r2SCAN+rVV10 predicts that the band of the symmetric C-H stretch of CH3 bonded to Si (9 modes per cell) on Si(111) slab bearing a single chemisorbed CH₃ on every top-layer atom (A_cell = 1.2 nm²) has a mean bond length ⟨r⟩ of the stretching bonds of 1.093 Å and a bond-projected interatomic force constant in Cartesian coordinates of 30.3 eV/Å².
ωB97M-V/SMD//B3LYP-D4 with no outer waters and a literature proton hydration energy gives the aqueous half-reaction [Sn(C2O4)(OH)2(H2O)2] + 2 e⁻ ⇌ [Sn(C2O4)(OH)2]²⁻ + 2 H2O (ligand, in any protonation state: oxalate) (remark: this method missed its lab check; the method's mean absolute error on like measurements is 0.49 V) an E⁰ vs. standard hydrogen electrode of -0.03 V.
B2GP-PLYP-D3(BJ)//ωB97X-D3(BJ) predicts that gaseous FeI2 (name: iron diiodide) (remark: not checked against measurements) has a vertical ionisation energy (VIE) of 9.19 eV and an adiabatic electron affinity (AEA) of 2.46 eV.
LAK on r2SCAN geometries gives a Ga atom (with a share of the trapped electrons; neighbours O at 1.89, 1.90 and 1.99 Å; nearest metal Ga at 2.45 Å; 3.46 Å from the defect) at interstitial H (charge -1; as a hydroxyl; nearest metals Ga at 2.4 Å, Zn at 2.7 Å, Ga at 2.9 Å, In at 3.1 Å and In at 3.2 Å) in amorphous oxide with a metal composition of In:Ga:Zn = 1:3:2 (remark: such values missed their lab check; a learned potential made the glass; metals trap two of the electrons, and in HSE06 such forms are almost never as stable as charge +1; includes a lasting rearrangement of the glass) a NQCC C_Q for Ga-71 of 32.3 MHz and an asymmetry parameter of the nuclear quadrupole interaction of 0.87.